γ-MgH2 in Pbcn; the Bethe-Salpeter equation (on r²SCAN's bands); S$_{1}$ exciton binding energy (BSE) 0.397 eV; singlet–triplet energy gap ΔE$_{ST}$ 123.3 meV; offset above S$_{1}$ of the lowest singlet exciton that is not optically dark 229 meV; energy offset ΔE of the lowest optically bright exciton from the lowest singlet state 229 meV